Computed values

the reaction RuCl2(CO)3* + Si* → RuCl(CO)3* + SiCl* on Ru/Si-terminated CsCl-type RuSi(110) / harmonic transition-state theory on r2SCAN+rVV10//rev-vdW-DF2 (remark: the same calculation in rev-vdW-DF2 missed its lab check on barriers) / log10 of the site-normalized forward rate constant in s⁻¹ at unit coverages, 200 °C: 7.8 / log10 of the site-normalized forward rate constant in s⁻¹ at unit coverages, 300 °C: 8.7 / log10 of the site-normalized forward rate constant in s⁻¹ at unit coverages, 400 °C: 9.3 / lg(k_rev/s⁻¹) at 300 °C, site-normalised, unit coverages: -0.2
O-doped wurtzite Al0.75Sc0.25N with O on 12.5% of anion sites and charge-compensating vacancies on 4.17% of cation sites, fully relaxed, single Al34Sc12N42O6 SQS / r2SCAN+rVV10 (remark: not checked against measurements) / unit-cell edge length a: 3.228 angstrom / c-axis length: 4.973 angstrom
near-interface O vacancy with added NH, for a-SiO2 on a-InGaZnO4, at a depth of 1.2 Å in amorphous InGaZnO4 from interface 2 / TASK (remark: one site in one model; a metastable level in HSE06; the glass itself may hold the carrier; the passivant doesn't stay bonded at the defect; the same calculation in HSE06 missed its lab check) / +2/+1 trap level above the valence band edge of amorphous InGaZnO4: 0.55 eV
a-HfSiO4, reaction Si-O + H2 → Si-H + H-O of one molecule with one Si-O bond, averaged over 3 representative bonds / rev-vdW-DF2 on r2SCAN+rVV10 geometries (remark: the same calculation in r2SCAN+rVV10 missed its lab check on reaction energies; a learned potential made the glass; the search is unsure in glasses with a metal; at some sites the attacked bond doesn't fully break) / overall reaction energy from the free gas molecule and guest-free glass to the product (negative if downhill): 1.45 eV
gaseous AlH2(OMe), name: dihydrido(methoxo)aluminium / ωB97M-V//ωB97X-D3(BJ) / cation energy change on optimisation from the neutral molecule's geometry: -0.67 eV
otherwise H-terminated 4H-SiC(000-1) with bilayer steps, reaction C2H2(g) → C2H2* (addition to dangling bonds; one C atom bonds to the bare site) at a bare Si atom at a step's edge, next to an H-covered Si atom, in-plane cell area 2.62 nm² / r2SCAN+rVV10 (remark: not checked against measurements) / precursor-state adsorption energy before reaction (negative = bound): -0.23 eV / overall reaction energy, from the separated reactants to the product: -1.29 eV
clean (0001) surface of ruthenium, O atom (bonded to H and C, and to Ru of the surface; donating an H bond to O) of intact adsorbed acetylacetone (enol), 0.99 nm⁻² coverage / r2SCAN ΔSCF on r2SCAN+rVV10 geometries (remark: not checked against measurements) / core-level O 1s binding-energy shift (relative to O bonded to H and C in gaseous Hacac, after adding the adsorbate-free surface's work function): -0.99 eV / initial-state part of the O 1s shift (relative to O bonded to H and C in gaseous Hacac, after adding the adsorbate-free surface's work function): 1.81 eV / final-state (screening) part of the O 1s shift (relative to O bonded to H and C in gaseous Hacac, after adding the adsorbate-free surface's work function): -2.80 eV
gas-to-solid reaction forming one TiSi(s) from TiCl4(g) and 3 SiH2Cl2(g), with 2 SiCl2(g) and 6 HCl(g) as by-products / CCSD(T) with measured sublimation enthalpies and rev-vdW-DF2's formation energy of the solid / enthalpy change of the reaction at 298 K: 7.04 eV
clean Si0.5Ge0.5(001)-2×1, band of the umbrella of GeH3 bonded to Si (one mode per cell) at the reacting site after the step GeH4(g) → GeH3* + H* (at the two atoms of one dimer (bare Si and bare Si)), simulation cell of 2.5 nm² / r2SCAN+rVV10 (remark: not checked against measurements; this method's intensities are noisy on Si and Ge, and weak ones by twofold or more; the product may have lower forms) / IR band intensity per simulation cell (electric field along the surface normal): 92 km/mol
SiCl3CH2CHCH2 dissociation into CH2CHCH2 and SiCl3 on the Si-terminated (011) surface of MnP-type RhSi (lattice axes b < a < c) / rev-vdW-DF2 / r(C···Si) of the scissile bond in the transition structure: 2.52 angstrom / magnitude of the imaginary frequency at the transition state in the rigid-slab approximation: 214 cm-1 / net Bader charge of the adsorbate at the transition state: -1.07 e / zero-point energy correction to the forward activation energy: -0.06 eV
model structure 2 for the SiO2-on-Si(001) system, Si atom (bonded to 4 Si at 2.33 to 2.36 Å; 2.6 Å from the defect's centre; 6.5 Å into the Si from the interface) at interstitial H (charge -1; 9.1 Å into the Si from the interface) in a stack / HSE06 ΔSCF (remark: atoms' shifts narrowly missed their lab check; one small model of the interface; the frozen core made Si's shifts 12% too large in test molecules) / Si 2p core-level shift relative to the mean binding energy inside defect-free Si: -0.56 eV
cubic Laves phase Cr2Ta, at the r2SCAN equilibrium geometry / r2SCAN with spin–orbit coupling + Boltzmann transport with a constant mean free path (remark: the same calculation in r2SCAN missed its lab check) / weak-field ordinary Hall coefficient at 295 K: 0.920 ×10⁻¹⁰ m³/C
gas-phase dissociative ionization e⁻ + TaCl5(NCMe) → TaCl4(NCMe) + Cl⁺ + 2 e⁻, NCMe: acetonitrile / B2GP-PLYP-D3(BJ)//ωB97X-D3(BJ) (remark: not checked against measurements) / minimum energy thermochemically required for the reaction at 0 K: 16.59 eV
the gas-phase dissociative ionization e⁻ + TiCl4(NCMe) → TiCl3(NCMe)⁺ + Cl + 2 e⁻, NCMe: acetonitrile / PBE0-D3(BJ)//ωB97X-D3(BJ) (remark: not checked against measurements) / minimum energy thermochemically required for the reaction at 0 K: 10.15 eV
P substituting for Si at the coincidence interface of C54 TiSi2(001) with Si-terminated 3C-SiC(111), 0.59 nm² per solute atom, 3:7 coincidence of surface unit cells, 10.7° in-plane rotation, strain in SiC of 1.6% and 1%, a-axis shortest and c-axis longest / r2SCAN (remark: not checked against measurements; an idealized interface, with no sites tried inside the SiC) / bulk-to-free-surface segregation energy of a substitutional solute, bulk TiSi2 to TiSi2 fracture surface (negative ⇒ segregation favoured): -0.64 eV
Zr (single atom) / free-standing pristine 1L 1T-PtSe2 / RPBE on r2SCAN+rVV10 geometries (remark: not checked against measurements) / E_b for penetration through the sheet, from the most stable site: 3.44 eV
orthorhombic Hf0.5Zr0.5O2 film between (001)-oriented tungsten electrodes, with 6.0 extra oxygen atoms per square nanometer, W atom (bonded to 2 O at 1.98 to 2.13 Å and 7 W at 2.70 to 3.27 Å; in the electrode's outer plane that the polarization points away from) in a stack / r2SCAN (remark: one small model of the interface; the stack has a lower, rebuilt form) / tungsten net charge from Bader partitioning of the ground-state density: 0.90 e
amorphous TiO2 surface with an OH density of 4.1 nm⁻², reaction Ru(EtCp)2 → Ru(EtCp)* + EtCp* (Ru(EtCp)2 = bis(ethylcyclopentadienyl)ruthenium), supercell area of 1.46 nm² / HSE06-D3(BJ)//r2SCAN+rVV10 (remark: r2SCAN+rVV10 missed its lab check on barriers; a higher saddle may lie on the way; one patch of a glass that a learned potential made; the saddle covers only part of the step; the saddle may be that of another motion) / E_a from the adsorbed state: 3.41 eV / transition-state energy referenced to the reactants at infinite separation: 1.93 eV
reaction TiF4* + SiCl3* → TiF3* + SiCl3F* on the Si-terminated C54-TiSi2(111) surface / RPBE//rev-vdW-DF2 (remark: a lower path, on which other bonds change too, may exist; further bonds break past the saddle) / E_a relative to separately adsorbed reactants: 2.23 eV
aqueous-phase oxidation of GeH(GeH3)2-SiH3 (a cluster representing SiGe) at the Ge-Si bond by the HO2⁻ ion, microsolvated by 3 additional H2O, c(etchant) = 1 mol/L, oxidation in multiple steps / LC-ωPBE-D3(BJ)/SMD//B3LYP-D4 (remark: this method missed its lab check) / Gibbs free energy of association of the separated reactants into the reactant complex at 25 °C: 14.9 kJ/mol / G_rel of the 1st TS (forming Si–O bond, 25 °C, zero at separated reactants): 36.0 kJ/mol / G(INT1) − G(separated reactants) at 25 °C with the bond intact: 27.5 kJ/mol / free energy of INT2 (bond broken, no replacement group bound) with respect to the isolated reactants at 25 °C: 36.5 kJ/mol / Gibbs energy of the third transition state relative to the separated reactants (Ge-O forms and O-O breaks, 25 °C): 90.9 kJ/mol / G(product complex) − G(separated reactants) at 25 °C: -405.3 kJ/mol
free-standing (11-20) film of 3 cation layers cut from hexagonal (P-3m1) La2O3, indexing cell: 3.9 × 3.9 × 6.1 Å, adsorbates: none / r2SCAN+rVV10 (remark: not checked against measurements) / layer-averaged cation Bader charge (cation layer 1 from the surface, mean of top and bottom): 2.04 e / layer-averaged cation Bader charge (cation layer 2 from the surface, mean of top and bottom): 2.08 e
Fe on Mo's site beside an adatom of H in free-standing monolayer 2H-MoS2 / rev-vdW-DF2 (remark: a lower bound, as the guest's own compounds aren't counted; not checked against measurements) / formation energy in the neutral charge state (Mo-rich, bcc Fe and H2 gas as the Fe and H reservoirs): 3.08 eV / formation energy in the neutral charge state (S-rich, bcc Fe and H2 gas as the Fe and H reservoirs): 0.41 eV
reaction of Si(NH2)3–NHSi(CH3)3 (model compound for SiCN) with HF and the H3O⁺ ion that cleaves the Si–N linkage in water, with 3 extra water molecules treated explicitly, 1 mol L⁻¹ preassembled etchant, via an associative pathway / LC-ωPBE-D3(BJ)/SMD//B3LYP-D4 (remark: this method missed its lab check) / Gibbs free energy of the third intermediate (adduct) relative to the separated reactants at 25 °C: -162.7 kJ/mol / fourth transition-state free energy with respect to infinitely separated reactants (hydrogen transfer, 25 °C): -139.9 kJ/mol / relative Gibbs energy of intermediate 4 (adduct, 25 °C, separated reactants taken as zero): -136.6 kJ/mol / Gibbs free energy of TS5 (H transfer) relative to the separated reactants at 25 °C: -126.9 kJ/mol / ΔG(INT5, adduct) at 25 °C relative to separated reactants: -150.8 kJ/mol / free energy of the sixth transition state (Si-N bond breaking) relative to the isolated reactants at 25 °C: -110.3 kJ/mol
SiO2 (amorphous, dried, strained and exposed Si, free OH: 1.4/nm²), I atom (in HI2Si; bonded to Si; one of 2 alike) of reacted SiH2I2 (split into HI2Si (on O) and H (on Si)), 0.69 nm⁻² coverage / r2SCAN ΔSCF on r2SCAN+rVV10 geometries (remark: its lab check passed, but had no case like this; one small patch, and a learned potential made the glass; the surface is metastable, as it has a lower form; other products may be lower) / BE(I 3d5/2) relative to E_vac of the surface prior to adsorption (single-line experimental calibration): 625.97 eV